DFT results

Q: What does PBEsol give for Mg1 O3 Zn2 (space group #164)?
A: The bulk modulus is 178 GPa.

Task: estimate the MS-PBEl result for Al1 Pt4 (space group #87).
Answer: volume 14.7 Å³ per atom